a free-standing (101) film of 8 cation layers cut from polar orthorhombic (Pca21) Hf0.5Zr0.5O2, polar axis c, Hf and Zr in alternate planes, with 1 × (Cl⁻ added on the positive face and H⁺ added on the negative face) per 37 Å² cell | HSE06 on r2SCAN+rVV10 geometries (remark: not checked against measurements; sensitive to the arrangement of H; the k-mesh can miss a band edge) | bulk-referenced electron affinity (positive polarization face): 2.55 eV | electron affinity χ of the negatively poled surface, referenced to the bulk conduction band minimum: 1.09 eV
a free-standing (111) film of 3 cation layers cut from monoclinic (P21/c) ZrO2, in-plane lattice relaxed, with areas as cut, bare | r2SCAN+rVV10 (remark: not checked against measurements; the k-mesh can miss a band edge) | electron affinity E_vac − EC (bulk EC, avg. of both faces): 3.09 eV
a free-standing (111) film of 8 cation layers cut from monoclinic (P21/c) HfO2, bare | r2SCAN+rVV10 (remark: not checked against measurements; the k-mesh can miss a band edge) | electron affinity E_vac − EC (bulk EC, avg. of both faces): 2.84 eV
a free-standing (100) film of 8 cation layers cut from anatase (I41/amd) TiO2, in-plane lattice relaxed, with areas as cut, bare | r2SCAN+rVV10 (remark: not checked against measurements; the k-mesh can miss a band edge) | electron affinity E_vac − EC (bulk EC, avg. of both faces): 4.82 eV